Calculated properties

Task: estimate the PBEsol result for NdPt2SiGe [I4mm].
Answer: degree of spin polarisation around EF 50.00 % and highest spin moment of any atom 3.037 μB

Q: What does r2SCAN give for Au2GaGe2 [Cmc21] (on the lattice of Au2GaSn2)?
A: The bulk modulus K is 9 GPa.

Task: estimate the MS-PBEl result for tetragonal FePd2Ga [#123].
Answer: DOS within ~0.2 eV of EF 0.530 states/eV per atom, Fermi-surface average of vF 2.988 10⁵ m/s, degree of spin polarisation around EF -72.69 % and highest spin moment of any atom 2.997 μB

Task: estimate the CAM-B3LYP result for tetragonal MgCdSnPbS4 [#82].
Answer: calculated minimum direct band gap 4.181 eV

Task: estimate the PBEsol result for orthorhombic ZnSnAsP [#24] (uniaxial ε_[100] = +3.6%, ε⊥ = 0).
Answer: ΔE vs. the undeformed cell 8.708 meV atom⁻¹ and uniaxial tensile stress (negative in compression) 3.375 GPa

Task: estimate the PBEsol result for cubic Cr6WSi [#200].
Answer: DOS within ~0.2 eV of EF 0.979 states/eV per atom, polycrystalline shear modulus in the Voigt-Reuss-Hill approximation 109.0 GPa, polycrystalline Young's modulus (Hill) 287.6 GPa, elastic constant C11 461.3 GPa, elastic constant C12 167.3 GPa and elastic constant C44 89.10 GPa

Task: estimate the r2SCAN result for C15 HfW2 (remark: without LO-TO splitting).
Answer: highest optical phonon frequency at Γ 267 cm-1

Q: What does r2SCAN+rVV10 give for trigonal Ti2SnPtS8 [#156]?
A: The calculated minimum direct band gap is 0.639 eV.